compound	case	functional	remark	harmonic freq. (intensity-weighted avg.) [1/cm]
α-cristobalite SiO2(101) with 4.9 single silanols per nm²	band of the antisymmetric deformation of CH3 bonded to N (mixed with the umbrella of CH3 bonded to N; 12 modes per cell) at the reacting site after the step La-O-H* + Hf(NMe2)4 → La-O-Hf(NMe2)3* + HNMe2 (earlier: LaCp3 binds at O-H and loses Cp as CpH, then H2O replaces the grafted group's Cp with OH, releasing CpH (twice)), 1.6 nm² cell	PBEsol	such values missed their lab check in r2SCAN+rVV10; another conformer than in r2SCAN+rVV10; other bonds also changed, which the equation doesn't show; the product may have lower forms	1416